First-principles data

formula  case  method  remark  log10 of the Ru(0001)/Si₂N₂O uptake rate ratio at 150 °C  log10 of the Ru(0001)/Si₂N₂O uptake rate ratio at 250 °C  log10 of the Ru(0001)/Si₂N₂O uptake rate ratio at 350 °C
bare Ru(0001) versus amorphous Si2N2O with 1.7 NH2, 3.4 OH and 3.4 NH per nm²  initial uptake of tricarbonyl(trimethylenemethane)ruthenium after the inhibitor (dimethylamino)trimethylsilane (100 Pa; a full layer wherever it stays), 10 Pa precursor partial pressure  transition-state theory on r²SCAN+rVV10 (no better than guessing on published processes)  this method missed its lab check on sticking probabilities; first steps on ideal surfaces, not a film's selectivity; one patch of a glass that a learned potential made; the slab has a lower form; this approach missed its lab check on selectivity; uptake on Ru(0001) is rough; uptake on Si2N2O is rough  17.9  14.2  11.7